| Formula | System | Method | Remark | Intrinsic activation energy (relative to the adsorbed reactant) [eV] | Saddle-point energy relative to the separated reactants [eV] | Activation energy of the reverse reaction, measured from the adsorbed products [eV] | Overall barrier including desorption (largest rise from any state to a later one) [eV] |
|---|---|---|---|---|---|---|---|
| α-cristobalite SiO2(101) with 4.9 F per nm² | ligand transfer F* + ZrCl4 → Cl* + ZrFCl3, which hands Cl to a top Si atom (originally bonded to 3 O and 1 F), 1.63 nm² cell | HSE06-D3(BJ)//r2SCAN+rVV10 | r2SCAN+rVV10 missed its lab check on barriers; a higher saddle may lie on the way | 1.04 | 0.52 | 0.77 | 1.04 |